crystal & system & method & remark & mean N–Al bond distance between adsorbate and surface [Å] & mean Bader charge of the largest adsorbed fragment of a molecule [e] & dipole moment change per cell with respect to the uninhibited surface (positive end outward = positive) [e Å] \\
\hline
amorphous Al2O3 with 7.2 OH per nm² & full inhibitor layer of benzotriazole (bound by benzotriazole + OH* → C6H4N3* + H2O), 1.11 nm² cell, 3.6 molecules per nm² & r²SCAN+rVV10 & one patch of a glass that a learned potential made; the slab has a lower form & 1.94 & -0.82 & 0.09 \\